DFT results

r2SCAN+rVV10 predicts that TlCdCrCl6 (#149) has a net magnetization of 0.33 μ_B/atom.
GGA-PBEsol gives a substitutional nitrogen impurity at the carbon site in Yb3InC (#221) (substitution level 1/7) a DOS near EF (about ±0.4 eV) of 5.400 states/eV per atom.
r²SCAN gives Mg2La3In4 (#12) a mean atomic volume of 28.8 Å^3/atom.
GGA-PBEsol gives Eu substituting for Sr (14-fold site) in Sr5Bi3 (P63/mcm) (1 in 20) a DOS near EF (about ±0.4 eV) of 0.432 states/eV per atom, a spin polarisation near the Fermi level of 41.02 % and a maximum atom-resolved spin moment of 6.954 μ_B.
HSE predicts that neutral antisite chromium on the boron sublattice (site 2 of 3) in CrB2 (chromium diboride) (#194) (48-atom simulation cell) has a DOS near EF (about ±0.4 eV) of 0.248 states/eV per atom.
HSE gives a neutral Ti-on-Cu antisite (9-fold site) in Ti3Cu4Si2 (P-62m) (27-atom cell) a DOS near EF (about ±0.4 eV) of 0.432 states/eV per atom.
r2SCAN+rVV10 predicts that neutral argon in an interstitial position in LaNiO6At (#149) (pure-element reservoirs, 27-atom supercell) has a defect formation energy of 2.97 eV.
HSE gives the (110) face of ordered Cd0.5Zn0.5S (#122) (7.9 Å thick film) a γ_surf of 0.42 J/m2.
optB88-vdW gives V3Te (#223) a DOS near EF (about ±0.4 eV) of 0.677 states/eV per atom.
r2SCAN+D3(BJ) predicts that HfZr2S3Se3 (#8) has a cell length a of 19.28 Å, a b-axis lattice constant of 3.713 Å, a unit-cell edge length c of 6.019 Å, a crystal density of 5.349 g/cm^3, an average nearest-neighbor distance of 2.588 Å and a β angle of the conventional unit cell of 90.01 °.
AM05+U predicts that NiTeO (#129) has a DOS near EF (about ±0.4 eV) of 0.612 states/eV per atom.
HSE gives Pt2CuIn4 (R-3m) a DOS near EF (about ±0.2 eV) of 0.377 states/eV per atom.
HISS predicts that V4MoMn5 (#123) has a DOS near EF (about ±0.2 eV) of 0.259 states/eV per atom.
LDA gives a neutral scandium vacancy (11-fold site) in Sc6Sn2Ge (#157) (pure-element reservoirs, 27-atom supercell) (remark: doubtful: it includes the strain energy of another functional's geometry) a defect formation energy of 2.41 eV.
vdW-DF-cx predicts that Ti12Al6C5N (#162) (remark: doubtful: it includes the strain energy of another functional's geometry) has a mixing energy relative to Ti2AlN and Ti2AlC in the P63/mmc structure of -6.174 meV atom⁻¹.
HSE gives a neutral zirconium vacancy (site 3 of 5) in Hf2Zr5C3N4 (#8) (42-atom simulation cell) a DOS near EF (about ±0.4 eV) of 0.181 states/eV per atom.
HSE gives a neutral cesium vacancy (12-fold site) in Cs2TeOF4 (#63) (32-atom simulation cell) a calculated max. energy gap near EF of 4.910 eV, a calculated gap between the highest occupied and lowest unoccupied levels of 1.541 eV, a total spin moment per cell of 1 μ_B and a maximum atom-resolved spin moment of 0.126 μ_B.
r2SCAN+rVV10 predicts that the (110) face of Y2ScAg (#123) (9.9 Å thick film) has a DOS near EF (about ±0.2 eV) of 1.346 states/eV per atom.
HSE gives PtNi6Cu (#123) a calculated band gap of 0.00 eV.
PBEsol+D3 predicts that Sr3GeO (#62) has a calculated band gap of 0.32 eV.
PBEsol+D3(BJ) predicts that the (11-20) surface of Ba2AuN (R3m) (7.9 Å film) has a calculated band gap of 0.78 eV.
HSE predicts that V substituting for Y in fergusonite YNbO4 (C2/c) (1 in 8) has a calculated max. energy gap near EF of 3.524 eV, a calculated gap between the highest occupied and lowest unoccupied levels of 3.524 eV, a total spin moment per cell of 2 μ_B and a maximum atom-resolved spin moment of 1.705 μ_B. Experimentally, undoped YNbO4 (C2/c) has an optical gap of 4.4 eV (luminescence excitation spectrum).
PET-MAD-S 1.6 (machine-learned potential) predicts that a neutral Li-on-Rh antisite in LiRhGa2 (Fm-3m) (64-atom cell, from the pure elements) has a defect formation energy of 1.35 eV.
HISS gives the (100) face of SrB2C2 (#140) (10.8 Å thick film) a calculated band gap of 2.05 eV.
M06-SX gives a substitutional silicon impurity at the aluminum site (9-fold site) in RuAl3 (#136) (substitution level 1/24) a calculated max. energy gap near EF of 0.367 eV and a calculated gap between the highest occupied and lowest unoccupied levels of 0.000 eV.
HISS+SOC gives the (100) face of LaAgO (#129) (10.0 Å thick film) (remark: doubtful: it includes the strain energy of another functional's geometry) a γ_surf of 0.78 J/m2.
MACE-MPA-0 (machine-learned potential) gives SrAlSi2 (#164) an enthalpy of formation of -0.32 eV per atom.
r²SCAN predicts that a substitutional indium impurity at the germanium site (next to 2 Ge, 2 Ta and 7 V) in Ta3V7Ge6 (#189) (substitution level 1/12) has a cell length a of 7.434 Å, a unit-cell edge length c of 4.968 Å, an average distance from the impurity site to the 11 nearest atoms of 2.759 Å and a volumetric strain based on volume per atom of 1.529 %.
GGA-PBEsol gives the (111) face of delta-titanium dihydride (10.1 Å thick film) a WF of 4.28 eV.
r²SCAN predicts that the (11-20) surface of TaFeB4 (P6/mmm) (6.2 Å film) (remark: doubtful: the cells may be in different spin or electronic states, so their differences needn't come from the stated change) has a WF of 4.86 eV.
GGA-PBEsol predicts that BaMg2AuZn (I4mm) (remark: without LO-TO splitting) has a maximum zone-center phonon frequency (no LO-TO splitting) of 237 cm⁻¹.
vdW-DF-cx gives a neutral palladium vacancy (site 3 of 3) in Ca4RhPd3 (#123) (pure-element reservoirs, 32-atom supercell) (remark: doubtful: it includes the strain energy of another functional's geometry) a defect formation energy of 0.99 eV.